{"formula": "zinc blende Al0.75Sc0.25N with Ti on 8.33% of the cation sites and C on 8.33% of the anion sites", "case": "stress-free, one quasi-random Al32Sc12Ti4C4N44 cell", "xc": "LDA", "remark": "not checked against measurements", "E − Ewz [meV per formula unit]": 118.0}
{"formula": "GaN", "case": "calcium–sulfur defect pair (Ca_Ga–S_N), spin state with total moment 1 μB for defect charge +1 and 0 μB for defect charge 0", "xc": "HISS", "remark": "such barriers missed their lab check, and real ones can be far lower", "classical electron trapping barrier from configuration-coordinate potential energy curves, defect charge +1 before capture [eV]": 2.37, "height of the crossing point above the initial-state minimum in the configuration coordinate diagram, hole capture at q = 0 [eV]": 0.00, "nonradiative hole capture barrier in the Marcus approximation, charge state 0 before capture [eV]": 0.00}
{"formula": "β-Si3N4", "sg": "P6_3/m", "case": "rhenium at the silicon position (Re_Si), charge +1, spin 1, about Cs symmetry, nucleus: Si with 4 N at 1.71 to 1.75 Å, 3.15 Å from the atom with the most spin", "xc": "DD-PBE0 on HSE06 geometries", "remark": "the isotropic part lacks core polarization", "²⁹Si a_iso [MHz]": -9.80, "²⁹Si anisotropic hyperfine parameter b (with A∥ = a + 2b) [MHz]": -1.26}
{"formula": "splitting of surface-bound N(CH3)2 into surface-bound CH3NCH2 and one hydrogen adatom on the nickel/silicon-terminated (010) face of NiSi (b the shortest axis, c the longest)", "xc": "rev-vdW-DF2", "remark": "not checked against measurements", "ΔE_rxn (species adsorbed separately) [eV]": -0.46}
{"formula": "hydroxylated monoclinic ZrO2(-111) surface (4.5 bridging OH/nm²)", "case": "N atom (bonded to 2 H and C, and to Zr of the surface; donating an H bond to O) of intact adsorbed (3-aminopropyl)triethoxysilane, surface coverage 0.75 nm⁻²", "xc": "r2SCAN ΔSCF on r2SCAN+rVV10 geometries", "remark": "its lab check passed, but had no case like this; a bond of the surface opens", "N 1s core-level binding energy (CLBE, from the surface's pre-adsorption vacuum level, aligned to one measured peak) [eV]": 404.03}
{"formula": "gas-phase dissociation Ti(tBu)(OMe)3⁻ → Ti(tBu)(OMe)2 + OCH3⁻", "xc": "ωB97M-V//ωB97X-D3(BJ)", "remark": "not checked against measurements", "dissociation energy at 0 K [eV]": 3.32}
{"formula": "amorphous In-Ga-Zn oxide (In:Ga:Zn = 2:1:2)", "case": "Zn atom (neighbours O at 1.90, 1.97 and 1.99 Å; H at 1.84 Å; nearest metal In at 2.97 Å; 1.84 Å from the defect) at an O vacancy holding two H (charge +2; as one H on metal and a hydroxyl; the missing O was bonded to 3 In and 1 Zn; nearest metals Zn at 1.9 Å, In at 2.1 Å, In at 2.2 Å, Ga at 3.7 Å and In at 3.8 Å)", "xc": "LAK on r2SCAN geometries", "remark": "such values missed their lab check; a learned potential made the glass", "⁶⁷Zn quadrupolar coupling constant C_Q [MHz]": -23.4, "electric field gradient asymmetry parameter": 0.86}
{"formula": "cubic diamond (C)", "case": "substitutional cadmium dopant (Cd_C), charge -1, spin 1/2, about C3v symmetry, nucleus: C with 4 C at 1.54 to 1.57 Å, 4.7 Å from the atom with the most spin, mean of 3 alike", "xc": "r2SCAN on HSE06 geometries", "remark": "in a test radical the isotropic part was over 25% off the all-electron value", "A_iso(¹³C) [MHz]": 5.49, "axial component b of the carbon-13 hyperfine tensor (A∥ = a + 2b) [MHz]": 0.46}